Simulation summary

| compound | symmetry | system | theory | result | observed |
|---|---|---|---|---|---|
| Pd-Ag-Au-Sn compound PdAg3Au2Sn2 | Pm | - | PBE | atomic volume 18.8 Å^3/atom | - |
| FeOCl | P2/c | - | SCAN | electron effective mass 3.37 m_0 | - |
| PtSSe | P3m1 | P3m1-type order, 60% pairs of dissimilar atoms | PBE+D3(BJ) | DOS near E_F (about ±0.4 eV) 0.197 states/eV per atom | - |
| Al-Ni compound AlNi | R-3m | with the lattice vectors of AlCu | LDA | calculated bandgap 0.00 eV | unstrained AlNi (CsCl structure, Pm-3m): band gap 0 eV (metallic, no gap) |